crystal & space group & theory & result \\
\hline
Ni2PdAsTe & No. 11 & r2SCAN meta-GGA & elastic constant (C11) 150 GPa; elastic constant (C12) 66.4 GPa; elastic constant (C13) 51.2 GPa; elastic constant (C22) 116 GPa; elastic constant (C23) 42.2 GPa; elastic constant (C33) 120 GPa \\
Li2NbVS4 & P-6m2 & r2SCAN meta-GGA & largest spin moment within a sphere 1.29 μB \\
Ca3MgO4 & No. 47 & r2SCAN meta-GGA & elastic constant (C11) 243 GPa; elastic constant (C12) 63.6 GPa; elastic constant (C13) 67.2 GPa; elastic constant (C22) 239 GPa; elastic constant (C23) 66.8 GPa; elastic constant (C33) 248 GPa \\
Au4GaSn & No. 12 & r2SCAN meta-GGA & plasma frequency 7.12 eV; rms Fermi velocity 11.2 ×10⁵ m/s; resistivity times mean free path 11.4 ×10⁻¹⁶ Ω m²; lowest plasma frequency 6.49 eV; highest plasma frequency 7.47 eV; resistivity times mean free path along best axis 10.5 ×10⁻¹⁶ Ω m² \\